{"compound": "tetragonal strontium titanium trioxide", "system": "Mg–Nb defect pair (Mg_Ti–Nb_Ti), charge -1, atom: O with 1 Nb at 1.90 Å, 1 Mg at 2.01 Å and 4 Sr at 2.64 to 2.94 Å, 1.9 Å from the defect", "method": "HSE06 ΔSCF on r²SCAN geometries", "remark": "such values missed their lab check", "core-level O 1s binding-energy shift (relative to the same site in the perfect crystal) [eV]": 0.14, "core-level O 1s binding-energy shift (relative to the mean over O's sites in the perfect crystal) [eV]": 0.13}
{"compound": "hydroxylated (-111) surface of monoclinic HfO2 with 2.3 terminal and 2.3 bridging OH groups per nm²", "system": "O atom (bonded to C, and to Hf of the surface; one of 2 alike) of intact adsorbed Cr(CO)6, surface coverage 0.76 nm⁻²", "method": "r²SCAN ΔSCF on r²SCAN+rVV10 geometries", "remark": "not checked against measurements; a bond of the surface opens", "core-level O 1s binding-energy shift (relative to O bonded to C in gaseous Cr(CO)6) [eV]": -1.72, "initial-state part of the O 1s shift (relative to O bonded to C in gaseous Cr(CO)6) [eV]": -0.41, "final-state (screening) part of the O 1s shift (relative to O bonded to C in gaseous Cr(CO)6) [eV]": -1.31}